Calculated properties

With GGA-PBEsol, we obtain for the (10-11) surface of Gd2O2Se (P-3m1) (6.0 Å film) an average nearest-neighbor distance ⟨dNN⟩ of 2.265 Å, a film thickness t from the outermost nuclear positions of 4.569 Å and a shortest interatomic distance of 2.095 Å.
Calculations on a neutral Mg vacancy in MgO2 (Pa-3, #205) (24-atom cell) with revTPSS yield a total spin magnetic moment of the cell of 2 Bohr magnetons and a highest spin moment of any atom of 0.174 Bohr magnetons.
With GGA-PBE, we obtain for a (110)-oriented Ni2MgSn surface (Fm-3m, #225) (6.5 Å film) a computed VBM–CBM gap of 0.00 eV.
With GGA-PBEsol, we obtain for a sheet of WMoS2Se2 (Cm) (3 layers) a VBM depth below vacuum of 5.11 eV.